Calculated properties

Calculations on the reaction Rh(EtCp)(chd)* → Rh(cyclo[C(CHCH3)CHCHCHCH])(chd)* + H* on Rh(111) precovered with 5.7 NH per nm² (1.57 nm² cell, chd: 1,3-cyclohexadiene) with r2SCAN+rVV10//rev-vdW-DF2 (remark: the same calculation in rev-vdW-DF2 missed its lab check on clean surfaces' barriers; the barrier may be too high, as the path starts above the reactants' lowest state; the slab's lower magnetic state isn't used) yield an intrinsic activation energy of the surface step, from the adsorbed reactant of 1.03 eV. With r2SCAN+rVV10//rev-vdW-DF2, we obtain for the reaction Ir(MeCp)(cod)* → Ir(cod)* + (MeCp)* on Ir(211) precovered with 7.7 NH per nm² (1.82 nm² cell, cod: 1,5-cyclooctadiene) (remark: the same calculation in rev-vdW-DF2 missed its lab check on clean surfaces' barriers) an intrinsic activation energy of the surface step, from the adsorbed reactant of 0.30 eV.